First-principles data

reduced-density amorphous InGaZnO4 (ρ = 5.53 g cm⁻³), O atom (neighbours Ga at 1.93 Å (which has 4 O), Zn at 2.01 Å (4 O), Zn at 2.08 Å (4 O), In at 2.18 Å (5 O); 2.56 Å from the defect) at an O vacancy holding two H (charge 0; as two H on metals; the missing O was bonded to 3 In and 1 Ga; nearest metals Ga at 1.9 Å, In at 2.3 Å, In at 2.4 Å, In at 2.8 Å and In at 3.6 Å) by HSE06 ΔSCF on r2SCAN geometries (remark: not checked against measurements; a learned potential made the glass; includes a lasting rearrangement of the glass) => O 1s core-level binding energy shift relative to the O average in the defect-free film -0.35 eV
dehydrated a-SiO2 surface carrying free OH groups (1.4 per nm²) alongside strained, exposed Si atoms, O atom (bonded to C, and to Si of the surface) of intact adsorbed CF3COOH, adsorbed at an areal density of 0.69/nm² by HSE06 ΔSCF on r2SCAN+rVV10 geometries (remark: not checked against measurements; one small patch, and a learned potential made the glass; the surface is metastable, as it has a lower form; at best metastable, as a reacted form is lower) => O 1s XPS chemical shift referenced to the O atom bonded to C in the free CF3COOH molecule 1.01 eV
(001)Ge/Al2O3 structure, O atom (bonded to 1 Ge at 1.72 Å and 1 Al at 1.78 Å with an angle of 164°; 1.4 Å into the amorphous Al2O3 from the interface) in a stack by HSE06 ΔSCF (remark: atoms' shifts narrowly missed their lab check; one small model of the interface) => EB − ⟨EB⟩ for O 1s (average taken inside the amorphous Al2O3) -0.88 eV
metal-insulator-metal stack (amorphous Al2O3, TaN(001) electrodes, O excess of 4.8 atoms/nm²), O atom (bonded to 3 Al at 1.76 to 1.80 Å; bonded to the added Al; 2.0 Å into the amorphous Al2O3 from the electrode's outer plane) at Al on Ta's site (0.3 Å outside the electrode's outer plane) in a stack by LAK ΔSCF on r2SCAN geometries (remark: atoms' shifts narrowly missed their lab check; one small model of the interface; the stack has a lower, rebuilt form; the shift's zero is unsure by a few tenths of an eV) => ΔEB(O 1s) relative to the mean EB 3 to 5.5 Å from the metal in amorphous Al2O3 without the defect 0.47 eV
Si0.75Ge0.25(110)/SiO2 heterostructure with the Si0.75Ge0.25 epitaxially strained to Si, O atom (bonded to 2 Si at 1.62 Å with an angle of 121°; 5.1 Å into the amorphous SiO2 from the interface) in a stack by r2SCAN ΔSCF on HSE06 geometries (remark: atoms' shifts narrowly missed their lab check; one small model of the interface) => EB − ⟨EB⟩ for O 1s (average taken inside the amorphous SiO2) -0.07 eV
a-InGaZnO (In:Ga:Zn = 2:1:1), O atom (of those within 4 Å) whose 1s level changes most at interstitial H (charge -1) by HSE06 ΔSCF on r2SCAN geometries (remark: not checked against measurements; a learned potential made the glass; without the cell's charged background, about 0.2 eV higher per unit of positive charge; some sites include a lasting rearrangement of the glass; most sites probably have a lower form) => mean shift in O 1s core-electron binding energy (ΔCEBE) across the 3 sites whose first coordination shell is 1 In, 1 Ga and 1 Zn, measured from the O average in the defect-free film -0.31 eV
HfZrO4 (Pc), Al on Zr's site, polar orthorhombic phase, Hf and Zr in alternate (001) planes, charge -1, atom: O with 1 Zr at 2.02 Å and 2 Hf at 2.02 to 2.12 Å, 2.8 Å from the defect by r2SCAN ΔSCF (remark: such values missed their lab check) => O 1s binding energy shift with respect to the corresponding site in the pristine bulk -0.67 eV, O 1s BE shift referenced to the mean over O sites in the pristine host -0.46 eV, initial-state term of ΔEB(O 1s) (defective minus perfect crystal, same site) -0.74 eV, ΔEB(O 1s) due to final-state effects (vs. the same site in the pristine host) 0.07 eV
bare W(110), O atom (bonded to C, and to W of the surface; accepting an H bond from O) of intact adsorbed acetylacetone (enol), coverage 0.88 per nm² by PBEsol ΔSCF on r2SCAN+rVV10 geometries (remark: not checked against measurements) => core-level O 1s binding-energy shift (relative to O bonded to C in gaseous Hacac, after adding the adsorbate-free surface's work function) -1.00 eV
SiO2 on (001) silicon (model 2), O atom (bonded to 2 Si at 1.62 Å with an angle of 132°; 3.2 Å from the defect's centre; 4.8 Å into the amorphous SiO2 from the interface) at interstitial H (charge -1; 3.8 Å into the amorphous SiO2 from the interface) in a stack by PBEsol ΔSCF on HSE06 geometries (remark: atoms' shifts narrowly missed their lab check; one small model of the interface) => O 1s chemical shift from the average binding energy in the bulk-like region of the amorphous SiO2 in the absence of the defect -0.51 eV, ΔE_init(O 1s) relative to the mean binding energy inside defect-free a-SiO2 -0.50 eV, final-state contribution to the O 1s core-level shift relative to the mean line inside defect-free amorphous SiO2 -0.01 eV
Ru(0001) (clean surface), O atom (in Cl3MoO; bonded to Mo, and to Ru of the surface) of the adsorbed product of the step MoOCl4 → MoOCl3* + Cl*, adsorbed at an areal density of 0.99/nm² by PBEsol ΔSCF on r2SCAN+rVV10 geometries (remark: not checked against measurements; the product may have lower forms) => O 1s binding energy shift relative to O bonded to Mo in gas-phase MoOCl4 (work function of the adsorbate-free surface added) -3.78 eV
ZrO2/SiO2 on Si(001), O atom (bonded to 1 Si at 1.57 Å and 1 Zr at 2.01 Å with an angle of 125°; 0.2 Å into the amorphous ZrO2 from the SiO2/ZrO2 interface nearest the channel's upper face) in a stack by HSE06 ΔSCF (remark: atoms' shifts narrowly missed their lab check; one small model of the interface; includes this model's interface dipole) => O 1s XPS chemical shift referenced to the mean line in the interior of the amorphous SiO2 above the channel -1.65 eV
amorphous ternary oxide containing indium and gallium in a mole ratio of 2 to 1, O atom (neighbours Ga at 1.86 Å (which has 4 O), Ga at 1.88 Å (4 O), In at 2.08 Å (5 O); 1.87 Å from the defect) at an O vacancy (charge +2; the missing O was bonded to 3 In and 1 Ga; nearest metals Ga at 2.1 Å, In at 2.4 Å, In at 2.6 Å, Ga at 3.2 Å and In at 3.3 Å) by r2SCAN ΔSCF (remark: not checked against measurements; a learned potential made the glass; without the cell's charged background, about 0.2 eV higher per unit of positive charge) => O 1s core-level binding energy shift relative to the O average in the defect-free film 0.90 eV
hydroxylated monoclinic HfO2(-111), with 2.3 terminal OH and 2.3 bridging OH per nm², O atom (in C9H21HfO3; bonded to C and Hf) of the adsorbed product of the step O-H* + Hf(OiPr)4 → O-Hf(OiPr)3* + iPrOH, coverage 0.76 per nm² by PBEsol ΔSCF on r2SCAN+rVV10 geometries (remark: not checked against measurements; the product may have lower forms) => core-level O 1s binding-energy shift (relative to O bonded to C and Hf in gaseous Hf(OiPr)4) -0.02 eV
a-HfO2/a-InGa3Zn2O8 stack, O atom (bonded to 1 Ga at 1.75 Å, 1 Zn at 2.00 Å and 1 In at 2.08 Å; 3.0 Å from the defect's centre; 1.8 Å into the amorphous InGa3Zn2O8 from the interface) at an O vacancy with added F (charge +1; 0.8 Å into the amorphous InGa3Zn2O8 from the interface) in a stack by PBEsol ΔSCF on HSE06 geometries (remark: atoms' shifts narrowly missed their lab check; one small model of the interface; includes a wider rearrangement of the stack) => defect-induced shift in the O 1s binding energy of the same atom 0.38 eV, O 1s binding-energy shift excluding final-state screening, vs. the same atom with no defect 0.30 eV, final-state component of the O 1s CLS vs. the same atom in the defect-free cell 0.08 eV
amorphous In-Ga-Zn oxide (In:Ga:Zn = 10:1:1), O atom (neighbours In at 2.06 Å (which has 5 O), In at 2.09 Å (6 O), In at 2.10 Å (5 O)), defect-free, quenched sample 1 by r2SCAN ΔSCF (remark: not checked against measurements; a learned potential made the glass) => O 1s core-level binding energy shift relative to the O average in the defect-free film 0.01 eV
amorphous HfO2 on amorphous Al2O3, O atom (bonded to 2 Al at 1.85 to 1.91 Å and 2 Hf at 2.16 to 2.24 Å; 0.2 Å into the amorphous HfO2 from the interface) in a stack by HSE06 ΔSCF (remark: atoms' shifts narrowly missed their lab check; one small model of the interface) => EB − ⟨EB⟩ for O 1s (average taken inside the amorphous HfO2) 1.34 eV